Mg2NF (I41/amd), (001) surface, 10.0 Å film
functional: WC
theoretical band gap: 1.94 eV

Al5Sb3Te3 (No. 25), neutral tellurium-on-antimony antisite (site 2 of 2), 44-atom cell, from the pure elements
functional: MACE-MPA-0+D3(BJ) (machine-learned potential)
formation energy: -0.23 eV